Simulation summary

PET-OMat-S (machine-learned potential) run on Fe6SnGe2Si3 in P3m1, trigonal finished: shear modulus (Hill average) = 75.07 GPa, Young's modulus (Hill average) = 192.6 GPa, highest zone-centre vibration of the computed cell = 422.7 cm⁻¹, energy of mixing from Fe2GeSi and Fe2SnSi in the P-6m2 structure = 9.111 meV/atom
WC run on Mg-Pt-Al compound MgPt2Al, slab cut parallel to the (001) plane, thickness: approx. 10 Å, indexing: ordered cell, substitution: Cd for outermost Mg (remark: doubtful) finished: density of states within about 0.2 eV of the Fermi level = 0.406 states/eV per atom
DFT-PBEsol run on ScInN2 in R-3m finished: energy of formation = -0.92 eV/atom
DFT-r2SCAN run on InGaAlAs3 (indium gallium aluminum arsenide) in Pm, monoclinic finished: mean electron mass = 0.07 m_e
DFT-PBEsol run on CoAlO3 (cobalt aluminum oxide) in R-3, rhombohedral, (11-20) surface, 4.8 Å thick finished: surface energy = 2.07 J/m2
DFT-PBEsol run on LaB6 (lanthanum boride) in Pm-3m, cubic, Ba_La, 1 of 8 replaced finished: density of states within about 0.4 eV of the Fermi level = 0.127 states/eV per atom
DFT-PBEsol run on 3C-AlN, (110) surface, 7.7 Å thick finished: ionization energy = 5.54 eV; vs experimental value: AlN (P63mc): ionisation energy 9.5 eV (air-exposed epitaxial film, unchanged after sputter and anneal, synchrotron ARUPS)
SevenNet-0 (machine-learned potential) run on Ca2GaTaO6 (calcium gallium tantalum oxide) in I4/m, tetragonal finished: volume = 11.9 Å³/atom
HSE06@PBE run on rock-salt MgS in Fm-3m, (001) surface, 7.8 Å film finished: ionization energy = 6.23 eV
PBE+D3 run on CdO (cadmium oxide), slab cut parallel to the (001) plane, ≈12-Å-thick layer (remark: doubtful) finished: density of states within about 0.2 eV of the Fermi level = 0.053 states/eV per atom
LDA+U run on SrPbHfTiO6 in I-4, tetragonal (remark: doubtful) finished: hole mass (harmonic mean over directions) = 1.152 m_e
DFT-PBEsol run on HfCoSi (hafnium cobalt silicide) in F-43m, cubic, W_Hf, 1 of 8 replaced finished: lattice constant a = 5.687 Å, mean distance from the doped site to its 4 nearest neighbours = 2.353 Å, change in volume per atom = -1.796 %